In3GaN3As (P3m1, trigonal), (11-20) surface plane, 3.6 Å film by revPBE+D3(BJ) -> calculated band gap 1.47 eV
β-Ge3N4 by PBEsol -> calculated maximum gap around the Fermi energy 2.134 eV, calculated energy of the lowest unoccupied state relative to the highest occupied state 2.134 eV
ordered Ge0.5Si0.5O2 (Cmmm, orthorhombic), neutral vacant silicon site, 24-atom cell by mBJ -> total spin magnetic moment of the cell 4 μ_B, maximum site-projected spin moment 0.590 μ_B
ZnSiN2 (P3m1, trigonal), (11-20) surface plane, 6.1 Å film by PBEsol -> EA 4.10 eV
Cd2Be2S3Te (P3m1), (11-20) surface, 9.8 Å film by MACE-MPA-0 (machine-learned potential) -> surface energy γ -0.10 J m⁻²
Ti2AlN (P6_3/mmc, hexagonal) by PBE -> DOS within ~0.4 eV of E_F 0.441 states/eV per atom
ordered ZnS0.5Te0.5 (R3m, rhombohedral), (11-20) surface plane, 4.0 Å film by PBE -> ionization potential 5.65 eV
VNiP (F-43m), (110) surface, 3.8 Å film by PBEsol (remark: doubtful) -> magnetization M 0.66 μB per atom
VTaC2 (R-3m, rhombohedral), substitutional niobium impurity at the tantalum site, 1 in 7 by PBE -> DOS within ~0.4 eV of E_F 0.442 states/eV per atom
Zr3WRu2Si3 (Amm2, orthorhombic) by PBE -> DOS within ~0.2 eV of E_F 0.391 states/eV per atom, Voigt–Reuss–Hill shear modulus 107.1 GPa, aggregate Young's modulus Y (VRH) 270.7 GPa, Voigt-Reuss-Hill Poisson ratio ν_VRH 0.263, v_L (polycrystal) 6.287 km s⁻¹, v_t (polycrystal) 3.563 km s⁻¹
BaCo2As2 (I4/mmm), (101) surface, 11.0 Å film by r²SCAN+rVV10 (remark: doubtful) -> magnetization M 0.13 μB per atom
ordered WGe0.25Si1.75 (Amm2, orthorhombic), substitutional zinc impurity at the silicon site (site 3 of 5), 1 in 14 by PBE -> a-axis lattice constant 3.241 Å, lattice parameter b 6.484 Å, c lattice constant 15.99 Å, average of the 10 shortest interatomic distances from the doping site 2.668 Å, relative change in volume per atom 0.557 %
ε-TaN (P-62m, hexagonal) by PBEsol -> a-axis lattice constant 5.179 Å, c lattice constant 2.896 Å, density 14.44 g/cc, mean nearest-neighbour distance 2.076 Å, shortest interatomic distance d_min 2.038 Å; vs measured: a = 5.191, c = 2.906 Å (ε, hexagonal), density = 13800 kg/m³ (ε, hexagonal)
alpha-Ge by revPBE (remark: doubtful) -> Voigt–Reuss–Hill shear modulus 38.47 GPa, aggregate Young's modulus Y (VRH) 94.25 GPa, elastic modulus C11 96.50 GPa, elastic modulus C12 37.42 GPa, elastic modulus C44 45.91 GPa, Voigt-Reuss-Hill Poisson ratio ν_VRH 0.225; vs measured: shear modulus = 54.5 GPa (isotropic aggregate from single-crystal data), Young's modulus = 130 GPa, C11 = 129 GPa (diamond), C12 = 49.23 GPa, C44 = 67 GPa (diamond, single crystal), Poisson's ratio = 0.278 (close to -s12/s11, cube-axis value)
TaWMo, (010)-oriented film, about 14 Å thick (on the ordered crystal's own axes) by AM05 -> DOS within ~0.2 eV of E_F 0.640 states/eV per atom
RuIr (Pmmn) by MACE-MPA-0 (machine-learned potential) -> volume per atom 14.1 Å³/atom
In4Ga3As7 (Cm, monoclinic), substitutional mercury impurity at the gallium site (site 3 of 3), 1 in 9 by PBEsol (remark: doubtful) -> total spin magnetic moment of the cell 0.001 μ_B, maximum site-projected spin moment 0.000 μ_B
La3Pt3Bi4 (I-43d) by r2SCAN -> DOS within ~0.4 eV of E_F 0.752 states/eV per atom
rock-salt ZrN (Fm-3m, cubic), substitutional sulfur impurity at the nitrogen site, 1 in 16 by PBEsol -> DOS within ~0.4 eV of E_F 0.323 states/eV per atom
B1 ZnO, (0 0 1) surface plane, 12.8 Å film by PBEsol -> surface energy γ 0.76 J m⁻²
Al5In3Ga4As12 (P1, triclinic) by PBE -> ΔH_f -0.36 eV atom⁻¹
Sr2TiNbO6 (I4/m, tetragonal), substitutional yttrium impurity at the strontium site, 12.5% Y by PBEsol -> a-axis lattice constant 5.546 Å, c lattice constant 7.956 Å, average of the 12 shortest interatomic distances from the doping site 2.714 Å, relative change in volume per atom -0.842 %
Te8S (C2), (100) surface, 3.7 Å film by HSE06@PBE -> calculated minimum direct band gap 1.870 eV
InGaNAs (P3m1, trigonal), substitutional sulfur impurity at the arsenic site, 25% S by PBE -> DOS within ~0.4 eV of E_F 0.254 states/eV per atom